Calculated properties

Crystal, Symmetry, System, Method, Remark, Result
gas-phase reaction GaMe → Ga + Me, -, -, ωB97M-V//PBE0-D3(BJ) in PySCF, not checked against measurements, bond dissociation enthalpy at 298 K 266.8 kJ/mol
Si(100)-(2×1):Cl with one Cl per dimer Si atom, -, "recoil ejection of SiCl from the surface, 9.525 eV center-of-mass recoil of SiCl along the outward normal, with its Si atom 1.94 Å below the highest atom and 3 Si-Si bonds to the substrate, cell area 1.18 nm², T = 0 K, one trajectory", r2SCAN molecular dynamics, -, vertical displacement of SiCl at 120.16 fs 3.53 angstrom; vertical displacement of SiCl at 153.35 fs 4.01 angstrom
gaseous SnH3F⁻, -, "doublet, anion of: fluorotrihydridotin", ωB97X-D3(BJ), -, zero-point energy correction 0.506 eV; lowest vibrational frequency in the harmonic approximation 298 1/cm; highest vibrational frequency in the harmonic approximation 1777 1/cm
GaN, P63mc, "WZ, (0001)[1-100] shear loading, other σij = 0", RPBE, -, shear force per unit deformed area at 21% shear strain 15.3 GPa; shear force per unit deformed area at 24.5% shear strain 16.8 GPa; shear force per unit deformed area at 28% shear strain 17.9 GPa; shear force per unit deformed area at 31.5% shear strain 18.7 GPa; shear force per unit deformed area at 33% shear strain 18.8 GPa; shear force per unit deformed area at 35% shear strain 18.6 GPa